Computed values

- AlNi3 (Pm-3m, no. 221), S interstitial defect (S_{i}), most stable site, S next to 6 Ni: r2SCAN (remark: run without spin, though r2SCAN would give the crystal moments) d_min(S-Ni) 2.00 Å, shortest distance from S to any Ni site of the undistorted host lattice 1.76 Å
- Ni2Si (Pnma, no. 62), migration of the S interstitial, at the highest saddle for diffusion within the (001) plane, S next to 4 Ni and 2 Si, host Si displaced off the lattice sites: r2SCAN d_min(S-Ni) 2.01 Å, d_min(S-Si) 2.05 Å, distance from S to the nearest ideal Si lattice site (vacant) 1.09 Å, jump length λ of the sulfur atom 1.26 Å